We ran rev-vdW-DF2//r2SCAN+rVV10 on a rearranged form of α-cristobalite SiO2(101) with NH2, after replacing 0.6 NH2 per nm² by Cl (1.63 nm^2 surface supercell) (remark: the surface is metastable, as it has a lower form) and found that its vacuum level shift relative to the unmodified surface, referenced to the electrostatic potential deep in the slab is 0.27 eV.
When an O atom (bonded to 1 In and 2 Ga; 3.20 Å from the defect) at an O vacancy (charge 0; the missing O was bonded to 2 Ga and 2 Zn; nearest metals Ga at 1.5 Å, Zn at 1.8 Å, Zn at 1.9 Å, Ga at 2.4 Å and Zn at 3.5 Å) in melt-quenched amorphous InGaZnO4 (quench rate 3 K/ps) is calculated with DFT (r2SCAN) (remark: such values missed their lab check; a learned potential made the glass), the ¹⁷O quadrupole coupling C_Q (eQV_zz/h) is 4.88 MHz and the ηQ is 0.76.
We ran LAK on r2SCAN geometries on a Zn atom (bonded to 4 O at 1.89 to 2.09 Å) in amorphous In-Ga-Zn oxide (In:Ga:Zn = 5:1:6) (defect-free, quenched sample 3) (remark: such values missed their lab check; a learned potential made the glass) and found that its ⁶⁷Zn C_Q is 21.2 MHz.
When the reaction benzotriazole → C6H5N3* (with its ring open) on bare Ru(0001) (1.01 nm² cell, gas at 10 Pa) is calculated with transition-state theory on r2SCAN+rVV10 (remark: this method missed its lab check on sticking probabilities), the lg(r_net / s⁻¹) per site, competing pathways excluded, T = 150 °C is 4.4, the lg(r_net / s⁻¹) per site, competing pathways excluded, T = 250 °C is 4.3, the lg(r_net / s⁻¹) per site, competing pathways excluded, T = 350 °C is 4.3 and the lg(r_net / s⁻¹) per site, competing pathways excluded, T = 450 °C is 4.3.
When a vacancy of Hf in HfSiO4 (space group I41/amd) (charge +1, spin 1/2, about C1 symmetry, nucleus: O with 1 Si at 1.70 Å and 1 Hf at 2.34 Å, with the most spin) is calculated with PBEsol on HSE06 geometries (remark: the state is in doubt), the ¹⁷O A_iso is -18.4 MHz, the ¹⁷O axial hyperfine parameter b with A∥ = a + 2b is -90.2 MHz, the electric quadrupole interaction constant eQV_zz/h of O-17 is -8.82 MHz and the atomic spin population (Voronoi partitioning) is 0.614 electrons.
When a complex of an Ag substitutional and H at an interstitial site (Ag_{Si}–H_{i}) in silicon-I (M_tot = 1 μ_B at q = -1, M_tot = 0 μ_B at q = -2) is calculated with DFT (r2SCAN) (remark: one charge would lose its carrier to a band; this level is far from its measurements), the generalized coordinate change ΔQ, charge states -1/-2 is 1.37 amu^½ Å and the largest single-atom relaxation between charge states -1 and -2 is 0.08 Å.
We ran DFT (r2SCAN) on Heusler Ni2VAl (remark: not checked against measurements; the lattice has imaginary phonons at 295 K in one or more functionals) and found that its Al p-orbital share of the PDOS at EF is 7 %, its PDOS_V-s(EF)/ΣPDOS(EF) is 1 %, its V d-orbital share of the PDOS at EF is 47 %, its PDOS_Ni-s(EF)/ΣPDOS(EF) is 2 %, its Ni p-orbital share of the PDOS at EF is 1 % and its Ni d-orbital share of the PDOS at EF is 42 %.
When an O atom (bonded to 2 Ga and 2 Zn at 1.87 to 2.42 Å) in amorphous 1:3:2 indium-gallium-zinc oxide (quenched sample no. 5, free of defects) is calculated with HSE06 on r2SCAN geometries (remark: such values missed their lab check; a learned potential made the glass), the ¹⁷O quadrupole coupling C_Q (eQV_zz/h) is 3.38 MHz.
When CF2C(O)CHC(CF3)O* → CF2C(O)CHC(CF2)O* + F* on Cu(111) is calculated with RPBE//rev-vdW-DF2 (remark: not checked against measurements), the ΔE of reaction with adsorbates at infinite separation is 0.70 eV.
When an ordered monolayer of the phosphonic acid C12H27O3P (R-PO(OH)2 → RPO3H* + H*, R = dodecyl, H* on a surface anion) on bare wurtzite ZnO(10-10) is calculated with rev-vdW-DF2 (remark: not checked against measurements; a small difference, which magnifies errors; at one density or more, a proton has passed between the heads, so the equation gives their average form; at one density or more, protons moved, so the layer isn't quite the equation's product), the reaction energy ΔEr per molecule inserted into the monolayer (from 2.98 to 3.98 molecules/nm², negative if downhill) is -3.3 eV.
When H⁻ production by DEA to gas-phase CHF2Cl with CF2Cl as the neutral fragment is calculated with ωB97M-V//ωB97X-D3(BJ) (remark: not checked against measurements), the thermodynamic energy threshold E_thr at 0 K is 3.55 eV.
We ran B2GP-PLYP-D3(BJ)//ωB97X-D3(BJ) on the gas-phase dissociative electron attachment e⁻ + AsHMe2 → AsMe2 + H⁻ (remark: not checked against measurements) and found that its thermodynamic energy threshold E_thr at 0 K is 2.46 eV.
When wurtzite GaN co-doped with Mg (8.33% of cation sites) and Hf (8.33% of cation sites) (0 GPa, one Ga40Mg4Hf4N48 quasirandom supercell, spatially uniform +P to −P switching through P6_3/mmc) is calculated with HSE06 on r2SCAN+rVV10 geometries (remark: not checked against measurements), the polarization switching barrier is 343.0 meV per formula unit.
We ran r2SCAN+rVV10 on a bilayer of H-MoSTe (S-Mo-Te from the bottom) on MoSe2 with its upper layer shifted 5/6 of the cell's long diagonal from AbA AbA stacking (sites lettered from the bottom, anions in capitals, strained to a common lattice, AbA BcB is at 1/3) (remark: not checked against measurements) and found that its total energy relative to the AbA BcB configuration is 54.17 meV per unit cell, its vertical separation between the closest atomic planes of neighboring layers is 3.498 Å and its potential step ΔV (upper minus lower vacuum) is 1458.1 mV.
We ran rev-vdW-DF2 on an ordered monolayer of the sulfonic acid C8H18O3S (R-SO3H → RSO3* + ½ H2, R = octyl) on bare Co(0001) (4.76 molecules per nm², 1 per cell) (remark: this kind of calculation missed its lab check; such changes were mostly too negative) and found that its WF shift vs. uncoated substrate is -0.82 eV.
When a complex of a C-on-O substitution and a Si-on-Hf substitution (C_{O}–Si_{Hf}) in monoclinic hafnium oxide (most stable geometry for each charge state) is calculated with DFT (r2SCAN) (remark: not checked against measurements), the lowest of the three principal elastic dipole components, charge -2, Fermi level pinned to the VBM (positive = lattice dilation) is -11.5 eV, the median eigenvalue of Pij for q = -2 and EF = Ev (positive = lattice expansion) is 7.7 eV and the most positive principal value of the elastic dipole tensor for charge state -2, Fermi level pinned at the VBM (positive for an expansive defect) is 17.9 eV.